Calculated properties

monoclinic BaSrScNbO6 [Cm] by PET-MAD-S 1.6 (machine-learned potential) → cell volume per atom 13.6 Å³ per atom
orthorhombic tungsten(VI) sulfide [Imma] by DFT (LDA) → cell volume per atom 18.2 Å³ per atom